1. orthorhombic Li5Ge3Sb (Amm2), wavelength: 633, thickness: 10: PBEsol, for the best-conducting or the mean polarisation lowest plasmon resonance energy (max-conductivity or avg. polarization) 14.09 eV
2. CaAl3 (P63/mmc): r2SCAN, for the best-conducting or the mean polarisation lowest plasmon resonance energy (max-conductivity or avg. polarization) 13.68 eV
3. cubic La4O3N (Pm-3m): r2SCAN, for the best-conducting or the mean polarisation lowest plasmon resonance energy (max-conductivity or avg. polarization) 2.56 eV
4. LaNb2O6 (Pmma): r2SCAN, for the best-conducting or the mean polarisation lowest plasmon resonance energy (max-conductivity or avg. polarization) 1.67 eV